r2SCAN+rVV10 predicts that rhombohedral NbW₂Se₂S₄ (space group R3m) has a number of electrons in occupied 4d states per Nb atom of 4.2, a barycentre of the filled part of the Nb 4d band referenced to the Fermi energy of -2.83 eV, a number of electrons in occupied 5d states per W atom of 4.9, a barycentre of the filled part of the W 5d band referenced to the Fermi energy of -3.90 eV, a number of electrons in occupied 4p states per Se atom of 4.3 and a barycentre of the filled part of the Se 4p band referenced to the Fermi energy of -2.97 eV.
DFT-r2SCAN gives hexagonal LaRh₃Si₂ (space group P6/mmm) a number of electrons in occupied 3p states per Si atom of 2.6 and a barycentre of the filled part of the Si 3p band referenced to the Fermi energy of -4.13 eV.
DFT-r2SCAN predicts that tetragonal Ca₂Rh₄Sn₃Sb (space group P4̄m2) has a number of electrons in occupied 4d states per Rh atom of 8.6, a barycentre of the filled part of the Rh 4d band referenced to the Fermi energy of -2.50 eV, a number of electrons in occupied 5s states per Sn atom of 1.4, a barycentre of the filled part of the Sn 5s band referenced to the Fermi energy of -7.93 eV, a number of electrons in occupied 5p states per Sn atom of 2.8 and a barycentre of the filled part of the Sn 5p band referenced to the Fermi energy of -3.18 eV.
r2SCAN+rVV10 predicts that monoclinic C₁₅H₂₀Cl₂NRh (space group P2₁/m) has a number of electrons in occupied 2p states per C atom of 2.9, a C 2p-band center vs. VBM (occupied states) of -5.42 eV, a number of electrons in occupied 3p states per Cl atom of 5.6 and a Cl 3p-band center vs. VBM (occupied states) of -1.67 eV.
DFT-r2SCAN predicts that hexagonal LaPd₄Zn₆ (space group P6̄m2) has a number of electrons in occupied 5d states per La atom of 2.3, a barycentre of the filled part of the La 5d band referenced to the Fermi energy of -2.28 eV, a number of electrons in occupied 4f states per La atom of 0.2, a barycentre of the filled part of the La 4f band referenced to the Fermi energy of -1.81 eV, a number of electrons in occupied 4d states per Pd atom of 9.5 and a barycentre of the filled part of the Pd 4d band referenced to the Fermi energy of -3.19 eV.
DFT-r2SCAN predicts that Y2NiPtBi2 (space group Pm) has a number of electrons in occupied 6s states per Bi atom of 1.6, a barycentre of the filled part of the Bi 6s band referenced to the Fermi energy of -11.74 eV, a number of electrons in occupied 6p states per Bi atom of 3.7 and a barycentre of the filled part of the Bi 6p band referenced to the Fermi energy of -3.41 eV.
r2SCAN+U gives CoTiF6 (space group R-3) a number of electrons in occupied 3d states per Co atom of 7.1, a Co 3d-band center vs. VBM (occupied states) of -2.03 eV, a number of electrons in occupied 3d states per Ti atom of 1.7, a Ti 3d-band center vs. VBM (occupied states) of -4.98 eV, a number of electrons in occupied 2p states per F atom of 5.6 and a F 2p-band center vs. VBM (occupied states) of -3.90 eV.
DFT-r2SCAN gives monoclinic Ac₃RuO₈ (space group C2/m) a number of electrons in occupied 6d states per Ac atom of 1.0, an Ac 6d-band center vs. VBM (occupied states) of -2.39 eV, a number of electrons in occupied 5f states per Ac atom of 0.4, an Ac 5f-band center vs. VBM (occupied states) of -1.90 eV, a number of electrons in occupied 4d states per Ru atom of 5.3 and a Ru 4d-band center vs. VBM (occupied states) of -5.42 eV.